Crystal & Symmetry & Method & Permittivity at 633 nm (ε1) & Permittivity at 633 nm (ε2) \\
\hline
Hf$_3$Ru$_3$SiP$_2$ & P$\bar{6}$2m, hexagonal & r2SCAN & 17 & 19 \\
La$_2$PTe & R$\bar{3}$m, rhombohedral & r2SCAN+rVV10 & 6.5 & 1.6 \\
Y2PdGa6 & P-3m1 & r2SCAN & -5.5 & 24 \\
NbFe2 & Fd-3m & r2SCAN & -0.47 & 32 \\
Sc$_3$Cu$_4$Sn$_4$ & Immm, orthorhombic & r2SCAN & 6.6 & 24 \\
SrBiO3 & R-3 & r2SCAN & 4.3 & 0.03 \\
Ce$_2$IrIn$_8$ & P4/mmm, tetragonal & r2SCAN & -5.0 & 22 \\
Y4BCl5 & C2/m & r2SCAN+rVV10 & 5.9 & 6.0 \\